amorphous HfO2 with 6.7 OH per 100 Å² of surface, reaction O-H* + Hf(NMe2)4 → O-Hf(NMe2)3* + HNMe2 (Hf(NMe2)4 = tetrakis(dimethylamido)hafnium) at a full inhibitor layer of trichloro(propyl)silane (bound by Si(nPr)Cl3 + H* → SiC3H7Cl2* + HCl; 2.5 per nm²), surface cell area 1.19 nm² by optB88-vdW//r2SCAN+rVV10 (remark: not checked against measurements; a surface atom is drawn up, over an unknown barrier; one patch of a glass that a learned potential made; other bonds change too; the separated products may be too high) => reaction energy including product desorption, relative to the separated reactants -1.55 eV
monoclinic gallium oxide, Ge–O complex (Ge_Ga–O_i), most stable configuration of each charge state by HSE (remark: not checked against measurements) => lowest principal value of the elastic dipole tensor for q = +1, E_F = E_VBM (positive = expansive) 2.4 eV, intermediate principal value of the force dipole tensor (elastic dipole, positive for dilation of the crystal) in the +1 charge state, E_F at the valence band top 8.0 eV, maximum principal elastic dipole, charge +1, E_F − E_VBM = 0 (positive for expansion) 15.8 eV
vacuum-separated ZrO2 (110) slab containing 16 cation planes and constructed from the non-centrosymmetric orthorhombic structure (space group Pca2_1), bulk P ∥ c, clean slab by r2SCAN+rVV10 (remark: not checked against measurements) => mean cation–anion bond length in cation layer 7 (numbered from the surface, average of the two faces) 2.148 Å, mean cation–anion bond length in cation layer 8 (numbered from the surface, average of the two faces) 2.147 Å
reaction Hdmpd* → dmpd* + H* on Ru(10-11), Hdmpd: 2,4-dimethyl-1,3-pentadiene, dmpd: 2,4-dimethylpentadienyl by rev-vdW-DF2 (remark: not checked against measurements) => reaction energy E_rxn, non-interacting separate adsorbates -0.61 eV
alpha-quartz SiO2 in P3221, interstitial H next to interstitial O, charge 0, spin 1/2, about C1 symmetry, nucleus: O with 1 H at 0.98 Å and 1 Si at 1.95 Å, part of the defect and with the most spin by HSE => isotropic part of the ¹⁷O hyperfine tensor -47.9 MHz, ¹⁷O anisotropic HFCC A_aniso (A∥ = A_iso + 2A_aniso) -121 MHz, electric quadrupole interaction constant eQV_zz/h of O-17 10.6 MHz, asymmetry parameter η 0.70, atomic spin population (Voronoi partitioning) 0.688 electrons, spin-up minus spin-down s occupation in the atom's PAW sphere 0.011 electrons
InGaZnO4 in the amorphous state, Zn atom (bonded to 4 O; 3.17 Å from the defect) at an O vacancy holding two H (charge 0; as two H on metals; the missing O was bonded to 2 In and 1 Zn; nearest metals In at 2.0 Å, In at 2.4 Å, Zn at 3.2 Å, Ga at 3.3 Å and Ga at 3.6 Å) by r²SCAN (remark: not checked against measurements; a learned potential made the glass; with the core hole its sign may differ) => initial-state chemical shift of the Zn 1s binding energy from its mean in the defect-free film 0.17 eV, initial-state Zn 1s core-level shift (CLS) from the same atom's binding energy in the pristine structure 0.58 eV
cleavage of the Ge–O bond by aqueous F⁻ in the Ge(OGeH3)(OH)2-OGeH3 cluster model of GeO2, extra explicit waters: 3, etchant: 1 M, mechanism: associative by ωB97M-V/C-PCM//B3LYP-D4 (remark: this method missed its lab check) => Gibbs free energy of the reactant complex relative to the separated reactants at 25 °C 14.3 kJ/mol, free energy of the Ge–F bond-forming transition state TS1 relative to the isolated reactants at 25 °C 22.8 kJ/mol, G_rel of the intermediate (adduct, 25 °C, separated reactants as reference) 1.0 kJ/mol, free energy of the second transition state (Ge–O bond breaking and 2 hydrogen transfers) with respect to the isolated reactants at 25 °C 60.8 kJ/mol, Gibbs free energy change from the separated reactants to the product complex at 25 °C 7.8 kJ/mol
C in Fd-3m, Cl on C's site, charge 0, spin 3/2, about C2v symmetry, nucleus: C with 4 C at 1.52 to 1.55 Å, 2.3 Å from the atom with the most spin, mean of 2 alike by PBEsol on HSE06 geometries (remark: the ground state is unsure) => A_iso(¹³C) 9.04 MHz, ¹³C anisotropic hyperfine parameter b (A∥ = a + 2b) 0.72 MHz, atomic spin population (Voronoi partitioning) 0.022 electrons
wurtzite ZnO in P63mc, Si on Zn's site next to a vacancy of Zn, charge +2, spin 1, about Cs symmetry, nucleus: Zn with 4 O at 1.94 to 2.00 Å, 2.0 Å from the atom with the most spin, mean of 2 alike, the higher in isotropic coupling's size of 2 such by HSE (remark: the isotropic part lacks core polarization) => ⁶⁷Zn principal hyperfine coupling constant (smallest in magnitude) -8.89 MHz, ⁶⁷Zn HFC tensor eigenvalue of intermediate magnitude -9.39 MHz, ⁶⁷Zn A-tensor principal value (largest by magnitude) -12.2 MHz
surface reaction SiCl3I* → SiCl2I* + Cl* on the Ni-terminated δ-Ni2Si(100) surface (axes b < a < c) by r2SCAN+rVV10//rev-vdW-DF2 (remark: the same calculation in rev-vdW-DF2 missed its lab check; the saddle is mainly another motion than the bond's breaking) => forward barrier E_a,fwd, referenced to the adsorbed reactant 0.36 eV, saddle-point energy with respect to the gaseous reactant -1.14 eV
surface reaction MoO(OH)Br2_ads → MoOBr2_ads + OH_ads over Mo(110) by rev-vdW-DF2 (remark: this method missed its lab check; further bonds break past the saddle) => forward barrier E_a,fwd, referenced to the adsorbed reactant 0.91 eV
gaseous MoO(OMe), name: methoxooxomolybdenum by B2GP-PLYP-D3(BJ)//ωB97X-D3(BJ) (remark: the doublet is spin-contaminated, so the true gap may differ much) => E_elec(S = 1/2) − E_elec(S = 3/2) 0.56 eV
gallium nitride (GaN), O interstitial defect (O_i), most stable configuration of each charge state by r²SCAN (remark: not checked against measurements) => lowest eigenvalue of the elastic dipole tensor in charge state 0 (positive for lattice expansion) 7.1 eV, intermediate principal elastic dipole component, charge 0 (sign convention: positive = expansive) 12.6 eV, largest eigenvalue of the defect force-dipole tensor at charge 0 (positive when the defect expands the lattice) 19.1 eV
gas-phase ion-pair dissociation e⁻ + AlCl3(NH3) → AlCl2(NH3)⁺ + Cl⁻ + e⁻ by PBE0-D3(BJ)//ωB97X-D3(BJ) (remark: not checked against measurements) => thermochemical reaction threshold ΔE(0 K) 7.91 eV
Y-doped wurtzite GaN with Y on 33.3% of cation sites, (0001) film, in-plane biaxial strain +2%, a single quasi-random Ga32Y16N48 configuration by LDA (remark: not checked against measurements) => cell parameter a 3.434 Å, c-axis length 5.128 Å
amorphous In-Ga-Zn oxide (In:Ga:Zn = 2:1:2), Ga atom (bonded to 4 O; to 5 O without the defect; 2.46 Å from the defect) at an O vacancy holding two H (charge 0; as two H on metals; the missing O was bonded to 1 In, 1 Ga and 2 Zn; nearest metals Zn at 2.0 Å, Zn at 2.0 Å, Ga at 2.5 Å, In at 2.8 Å and Zn at 3.1 Å) by LAK on r2SCAN geometries (remark: such values missed their lab check; a learned potential made the glass; includes a lasting rearrangement of the glass) => ⁷¹Ga quadrupole coupling constant (C_Q) 43.4 MHz
MoSi2 in I4/mmm, Ru on Si's site by r²SCAN => partial charge on ruthenium from Bader analysis -0.49 e, Ru site moment, m(Ru) 0.0 μ_B, Ω_rel 5.1 Å³, shortest Ru-Mo interatomic distance 2.46 Å, shortest Ru-Si interatomic distance 2.52 Å
gaseous Ru(CO)4(PF3), name: tetracarbonyl(trifluorophosphine)ruthenium by ωB97X-D3(BJ) => Ru–C distance (center to ligand) 1.948 Å, ruthenium–phosphorus distance 2.210 Å, min ∠C-Ru-C 90 degrees, max. bond angle C-Ru-C 178 degrees, C-Ru-P bond angle (min.) 91 degrees, widest angle at ruthenium between Ru–C and Ru–P bonds 118 degrees
loss of one H atom from adsorbed CH2NCHC(CH2)O to the Cu(111) surface, leaving CH2C(O)CHNCH* and H* by rev-vdW-DF2 => d_TS(C-H), breaking bond 1.62 Å, magnitude of the TS imaginary frequency with the slab atoms held fixed 699 cm⁻¹, Bader charge on the adsorbate in the transition state (net) -0.86 e, zero-point vibrational energy correction to the forward reaction barrier -0.19 eV
gaseous InMe3(NHMe2), name: (dimethylamine)trimethylindium by ωB97M-V//ωB97X-D3(BJ) (remark: not checked against measurements) => ionization energy without geometry relaxation 8.42 eV, adiabatic ionization energy 7.41 eV
amorphous Ga-Zn-O with Ga:Zn = 1:5, Zn atom (neighbours O at 1.93, 1.98, 1.98 and 1.99 Å; nearest metal Zn at 2.89 Å; 4.16 Å from the defect) at interstitial H (charge 0; as H on metal; nearest metals Zn at 1.7 Å, Zn at 1.8 Å, Zn at 3.1 Å, Zn at 3.3 Å and Ga at 3.3 Å) by r²SCAN (remark: a learned potential made the glass; the structure isn't a minimum in HSE06; this form is never the stable one in HSE06) => s-like net spin within the atom's PAW radius -0.004 electrons, n_p↑ − n_p↓ within the atomic PAW sphere 0.001 electrons, n_d↑ − n_d↓ in the atom's PAW sphere 0.018 electrons
reaction MoI2(g) + e⁻ → MoI⁺(g) + I(g) + 2e⁻ by r2SCAN-D4//ωB97X-D3(BJ) (remark: not checked against measurements; includes a large, rough spin-orbit shift) => thermochemical reaction threshold ΔE(0 K) 10.45 eV
gaseous tetraethoxozirconium (Zr(OEt)4), Zr atom (bonded to 4 O), isolated, in vacuum by r2SCAN+rVV10 => zirconium–oxygen bond length 1.94 Å
single layer of MoS2 in which 11.5 S per nm² have been exchanged for F, removal of one surface atom as MoF6(g), 1.40 nm² supercell by r2SCAN+rVV10 (remark: not checked against measurements; an upper bound) => ΔE_removal at the most favorable site found, with any ligands drawn from the surface 12.31 eV